With PET-OMat-S (machine-learned potential), we obtain for Al1 Ca1 Ir1 Ti1 (P4/nmm, No. 129) (under biaxial strain of -0.5% in the (110) plane) a strain energy E$_{s}$ of 0.434 meV atom⁻¹ and a mean biaxial stress (tension positive) of -0.759 GPa. Calculations on a sheet of Sn4Se3Te (+2.25% biaxial strain in its plane) with MACE-MPA-0 (machine-learned potential) yield a strain energy E$_{s}$ of 6.927 meV atom⁻¹ and a mean normal membrane stress (tension positive) of 0.961 N/m. With PET-OMAD-S (machine-learned potential), we obtain for Cd1 Mg1 S4 Zn2 (I$\bar{4}$2m, No. 121) (under biaxial strain of +2.25% in the (001) plane) a strain energy E$_{s}$ of 4.343 meV atom⁻¹ and a mean biaxial stress (tension positive) of 1.427 GPa. Calculations on Cu1 O8 V3 (C2/m, No. 12) (under biaxial strain of -1% in the (010) plane) with r²SCAN (remark: doubtful) yield a strain energy E$_{s}$ of 12.58 meV atom⁻¹. With PET-OMat-S (machine-learned potential), we obtain for P1 Si2 Te3 Y6 (C2/m, No. 12) (under biaxial strain of +3% in the (001) plane) a strain energy E$_{s}$ of 16.16 meV atom⁻¹ and a mean biaxial stress (tension positive) of 3.095 GPa. With PET-OMat-S (machine-learned potential), we obtain for Al4 Cu3 La2 Mg1 (P$\bar{4}$m2, No. 115) (under biaxial strain of -3.6% in the (100) plane) a strain energy E$_{s}$ of 20.67 meV atom⁻¹ and a mean biaxial stress (tension positive) of -4.996 GPa. With PET-OMat-S (machine-learned potential), we obtain for triiron tetraselenide (C2/m, No. 12) (uniaxial strain ε = -3% along [100]) a strain energy E$_{s}$ of 3.598 meV atom⁻¹ and a σ$_{uniaxial}$ (tensile > 0) of -2.192 GPa. Calculations on Ni2Ag2In5Bi (P3m1) (-1.5% biaxial strain in the (0001) plane) with r²SCAN (remark: doubtful) yield a strain energy E$_{s}$ of 3.782 meV atom⁻¹. Calculations on Ba1 S4 Ti1 (C2/c, No. 15) (under biaxial strain of +2% in the (100) plane) with MACE-MPA-0 (machine-learned potential) yield a strain energy E$_{s}$ of 3.858 meV atom⁻¹ and a mean biaxial stress (tension positive) of 1.080 GPa. With WC, we obtain for chalcopyrite silver aluminum diselenide (I$\bar{4}$2d, No. 122) (uniaxial strain ε = -1% along [001]) a strain energy E$_{s}$ of 0.221 meV atom⁻¹ and a σ$_{uniaxial}$ (tensile > 0) of -0.286 GPa. With HSE, we obtain for Rh7 Ti1 (Fm$\bar{3}$m, No. 225) (under biaxial strain of -2% in the (110) plane) a strain energy E$_{s}$ of 19.48 meV atom⁻¹ and a mean biaxial stress (tension positive) of -11.77 GPa. With r²SCAN, we obtain for strontium orthogermanate (Fddd, No. 70) (uniaxial strain ε = +0.8% along [100]) a strain energy E$_{s}$ of 0.322 meV atom⁻¹ and a σ$_{uniaxial}$ (tensile > 0) of 0.970 GPa. Calculations on Al2 Ga2 In1 P5 (I$\bar{4}$m2, No. 119) (-4.5% biaxial (001) strain at constant perpendicular cell length) with GFN1-xTB (tight binding) yield a strain energy E$_{s}$ of 50.90 meV atom⁻¹ and a mean biaxial stress (tension positive) of -8.866 GPa. With PET-OMat-S (machine-learned potential), we obtain for CrCu3 (Pmmn) (-2% biaxial strain in the (001) plane) a strain energy E$_{s}$ of 6.136 meV atom⁻¹ and a mean biaxial stress (tension positive) of -3.699 GPa. Calculations on B1 Cu1 Hg1 Se4 Zn1 (I$\bar{4}$, No. 82) (uniaxial strain ε = +1% along [100]) with GGA-PBEsol yield a strain energy E$_{s}$ of 0.381 meV atom⁻¹ and a σ$_{uniaxial}$ (tensile > 0) of 0.568 GPa. Calculations on Hf1 S3 Se1 Ti1 (Pm, No. 6) (under biaxial strain of +1.5% in the (100) plane) with rev-vdW-DF2 yield a strain energy E$_{s}$ of 4.132 meV atom⁻¹ and a mean biaxial stress (tension positive) of 2.227 GPa. With r²SCAN, we obtain for F1 H1 O1 Sr1 (P6$_{3}$mc, No. 186) (+4.5% [1$\bar{1}$00]/[11$\bar{2}$0] shear strain) a strain energy E$_{s}$ of 1.696 meV atom⁻¹ and a stress in shear of 0.903 GPa. Calculations on Hf1 Ni7 (P$\bar{6}$m2, No. 187) (+2.4% [1$\bar{1}$00]/[0001] shear strain) with MACE-MPA-0 (machine-learned potential) yield a strain energy E$_{s}$ of 1.188 meV atom⁻¹ and a stress in shear of 1.323 GPa. Calculations on Hg5 Se5 Te1 Zn1 (P3, No. 143) (under biaxial strain of +3% in the (0001) plane) with r²SCAN yield a strain energy E$_{s}$ of 13.18 meV atom⁻¹ and a mean biaxial stress (tension positive) of 2.362 GPa. With PET-OMAD-S (machine-learned potential), we obtain for Ge1 Si2 Sn1 (Pmm2, No. 25) (under biaxial strain of +1.5% in the (001) plane) a strain energy E$_{s}$ of 3.248 meV atom⁻¹ and a mean biaxial stress (tension positive) of 1.459 GPa. Calculations on Al1 As1 In3 P3 (P3m1, No. 156) (-2.25% biaxial (0001) strain at constant perpendicular cell length) with GFN1-xTB (tight binding) yield a strain energy E$_{s}$ of 12.18 meV atom⁻¹ and a mean biaxial stress (tension positive) of -3.578 GPa. Calculations on Br1 Pd1 S1 (C2/m, No. 12) (under biaxial strain of +1.5% in the (001) plane) with vdW-DF-cx yield a strain energy E$_{s}$ of 2.346 meV atom⁻¹ and a mean biaxial stress (tension positive) of 1.122 GPa. Calculations on calcium orthostannate (Pbam, No. 55) (under biaxial strain of +3% in the (010) plane) with r²SCAN yield a strain energy E$_{s}$ of 15.33 meV atom⁻¹ and a mean biaxial stress (tension positive) of 6.161 GPa. With bond-order (force field), we obtain for Cd1 Te2 Zn1 (P$\bar{4}$m2, No. 115) (uniaxial strain ε = -1.5% along [110]) a strain energy E$_{s}$ of 0.974 meV atom⁻¹ and a σ$_{uniaxial}$ (tensile > 0) of -0.650 GPa. Calculations on Hf1 O6 Sr2 Ti1 (I4/m, No. 87) (+4.5% [001]/[110] shear strain) with r²SCAN yield a strain energy E$_{s}$ of 7.278 meV atom⁻¹ and a stress in shear of 4.393 GPa. Calculations on Mo2Ag3Co3 (Amm2) (+3% uniaxial strain along [010]) with EAM (force field) yield a strain energy E$_{s}$ of 4.698 meV atom⁻¹ and a σ$_{uniaxial}$ (tensile > 0) of 3.173 GPa. Calculations on Bi1 P2 Sc3 (P6$_{3}$/mmc, No. 194) (uniaxial strain ∥ [0001]: -4.5%, transverse dimensions constant) with PET-OMat-S (machine-learned potential) yield a strain energy E$_{s}$ of 21.50 meV atom⁻¹ and a σ$_{uniaxial}$ (tensile > 0) of -7.345 GPa. With MACE-MPA-0 (machine-learned potential), we obtain for δ-Al$_{3}$Ni$_{2}$ (+1.5% [1$\bar{1}$00]/[11$\bar{2}$0] shear strain) a strain energy E$_{s}$ of 0.782 meV atom⁻¹ and a stress in shear of 1.206 GPa. Calculations on Ba6 S1 Se4 (C2/m, No. 12) (under biaxial strain of -2% in the (100) plane) with GGA-PBEsol yield a strain energy E$_{s}$ of 5.414 meV atom⁻¹ and a mean biaxial stress (tension positive) of -1.097 GPa. Calculations on HfTaTi2O8 (C2/m) (+3% biaxial strain in the (001) plane) with CHGNet 0.3.0 (machine-learned potential) yield a strain energy E$_{s}$ of 13.11 meV atom⁻¹ and a mean biaxial stress (tension positive) of 6.227 GPa. With GGA-PBEsol, we obtain for Ag3AsO4 (R3c) (+0.5% uniaxial strain along [11-20]) a strain energy E$_{s}$ of 0.015 meV atom⁻¹ and a σ$_{uniaxial}$ (tensile > 0) of 0.142 GPa. Calculations on CoPdNi4 (C2/m) (+3% uniaxial strain along [100]) with EAM (force field) yield a strain energy E$_{s}$ of 3.379 meV atom⁻¹ and a σ$_{uniaxial}$ (tensile > 0) of 3.157 GPa.